Ba3 Se1 Si1 in Imma was studied in WC (remark: doubtful: it includes the strain energy of another functional's geometry), where its enthalpy of formation equals -0.87 eV/atom.
Within PET-MAD-S 1.6 (machine-learned potential), O12 Se3 W1 in C2 (+1% uniaxial strain parallel to [001]) is found to have a mean atomic volume of 9.7 A^3/atom.
Mg3ZnTi2Si2O12 in P1 (on the lattice of Mg3ZnGe2Si2O12) was studied in PBEsol, where its theoretical direct gap Eg,dir equals 3.509 eV.
Within vdW-DF-cx, Cr1 Pt3 Te8 in C2/m is found to have a magnetic moment of 0.24 μ_B/atom.
Within HSE06, As2 Ca1 Mn2 in P4/nmm (remark: not the ground state) is found to have a theoretical bandgap energy of 0.00 eV.
Co2 Pd1 Si2 in P4/mbm was studied in HSE06 (remark: doubtful: it includes the strain energy of another functional's geometry), where its enthalpy of formation equals -0.36 eV/atom.
Gd2 In1 Pd6 in P-3m1 was studied in PBEsol, where its lattice constant a equals 5.662 Å, its c equals 6.003 Å, its density equals 10.64 g/cc, its average nearest-neighbor distance equals 2.671 Å, its minimum distance from Gd to its nearest neighbors equals 2.942 Å and its maximum first-shell bond length around gadolinium equals 3.464 Å.
Within PBEsol, Co6 Fe1 Pt7 in C2/m (+1% (001) biaxial strain) is found to have a lattice constant a of 8.334 Å, a unit-cell parameter b of 3.799 Å, a c of 11.75 Å, a density of 16.03 g/cc, an average nearest-neighbor distance of 2.610 Å and a minimum distance from Co to its nearest neighbors of 2.607 Å.
ZrNiSi2 in Cmcm was studied in HSE06, where its near-Fermi-level density of states (DOS, window half-width ≈ 0.2 eV) equals 0.165 states/eV per atom.
Pb3Hg2ZnTe6 in Cm was studied in r2SCAN, where its average electron effective mass equals 0.40 m_e.
Ca5 Pt4 in C2/m was studied in PBEsol, where its mean atomic volume equals 23.3 A^3/atom.
Within HSE06, Al1 Hf7 N2 in Fm-3m is found to have a lowest Γ-point phonon frequency excluding acoustic modes (imaginary reported as negative) of 49.74 1/cm.
Mg4Sn2STe5 in P3m1 was studied in HSE06, where its enthalpy of formation equals -0.75 eV/atom.
Cu1 Ga1 O6 Si2 in R3 (+2% (0001) biaxial strain) was studied in rSCAN, where its average electron effective mass equals 0.36 m_e.
Ni2 Pt1 Sc4 Sn1 in R-3m (in the unit cell of Sc4PtNi2Ga) was studied in r2SCAN, where its theoretical bandgap energy equals 0.00 eV.
Within r2SCAN, ScAl2Ga6 in P6/mmm is found to have a density of 5.517 g/cc and a c of 3.030 Å.